Simulation summary

[DFT-r2SCAN] zinc-blende gallium(III) phosphide, Si_Ga–Zn_Ga pair, q = 0: Bader effective charge of an individual P atom at a distance of 1.3 Å from the defect center = -1.06 e, P Bader charge averaged over 2 atoms of the type with the lower signed value among 2 types 3.0 Å from the defect center = -1.03 e, average Bader charge of 2 P atoms 3.0 Å from the defect center (higher-valued of 2 types at that distance) = -0.80 e, avg. Bader charge (4 Ga sites, 3.3 Å from defect center) = 0.80 e, Bader effective charge of an individual P atom at a distance of 4.0 Å from the defect center = -1.03 e, Bader effective charge of an individual P atom at a distance of 4.1 Å from the defect center = -0.80 e
[DFT-r2SCAN] P substituting for W in amorphous WSi2, sample mean, one value per site (remark: a learned potential made the glass): q_Bader(P) = -1.24 e, atoms-in-molecules (AIM) volume of P = 17.6 Å^3, P magnetic moment = 0 Bohr magnetons, nearest-neighbour distance from P = 2.29 Å
[DFT-r2SCAN] IrSi (Pnma), interstitial P, another low site, P takes a site of Si and pushes that atom out, P next to 6 Ir and 2 Si, host Si displaced off the lattice sites, 0.06 Å from the nearest ideal Si site: P Bader charge = 0.09 e, QTAIM atomic basin volume of P = 12.3 Å^3
[DFT-r2SCAN] WC (P-6m2), P trapped at a vacancy of C, P next to 6 W and 8 C: P Bader charge = -0.86 e, QTAIM atomic basin volume of P = 12.2 Å^3
[r²SCAN on r²SCAN+rVV10 geometries] pristine In0.5Ga0.5As (110) facet, P atom (bonded to 3 H, and to Ga of the surface) of intact adsorbed PH3, adsorption density 0.69 nm⁻² (remark: the alloy is an ordered stand-in): net Bader charge of the phosphorus atom in the ground state = 1.46 e, final-state Bader charge of P, including the core-hole charge = 0.19 e, adsorbate's uptake of Bader electrons in response to core ionisation (overstates the charge transfer) = 0.42
[r²SCAN on r²SCAN+rVV10 geometries] bare TiN(100), P atom (in C4H10O3P; bonded to 3 O and C) of reacted BuPO3H2 (split into C4H10O3P (on Ti) and H (on Ti)), coverage 0.56 per nm² (remark: other products may be lower; the hole is probably overscreened in this small cell): final-state Bader charge of P, including the core-hole charge = 2.84 e, adsorbate's uptake of Bader electrons in response to core ionisation (overstates the charge transfer) = 0.35
[DFT-r2SCAN] MoSi2 (I4/mmm), cleavage through a sheet of P on Si sites in the (001) plane, C11b structure, 2.44 P per nm² or 1 per 4 primitive cells of the plane, neutral cell, cut between atomic planes 1.33 Å apart, with Si outermost on both sides, with P in the crystal before cleaving: P Bader charge = -0.74 e, d_min(P-Mo) = 2.56 Å, elongation along the sheet normal = -0.02 Å
[r²SCAN on r²SCAN+rVV10 geometries] bare CoSi2(111), ending in a Si-Co-Si trilayer, P atom (bonded to 3 Si and Co of the surface) of reacted PCl3 (split into P (on Co and Si), 2 × Cl (on Si) and Cl (on Co and Si)), coverage 0.91 per nm² (remark: other products may be lower): net Bader charge of the phosphorus atom in the ground state = -1.06 e, final-state Bader charge of P, including the core-hole charge = -1.17 e, adsorbate's uptake of Bader electrons in response to core ionisation (overstates the charge transfer) = 1.10
[DFT-r2SCAN] zinc-blende indium(III) phosphide, Be_In–O_P pair, charge +2, atom: P with 1 O at 1.61 Å and 3 In at 2.55 to 2.60 Å, 1.6 Å from the defect: net Bader charge on P in the ground state = 0.38 e, Bader charge difference Δq of P (defective minus pristine crystal) = 1.20 e